DFT results

compound  case  theory  remark  solute segregation energy to the lowest-energy site from a substitutional site in bulk Ru (negative if bound) [eV]
Mo at the (10-12)[1-210] symmetric tilt grain boundary in hcp Ru  one solute atom per 0.69 nm²  DFT-PBEsol  the same calculation in r2SCAN missed its lab check  -0.28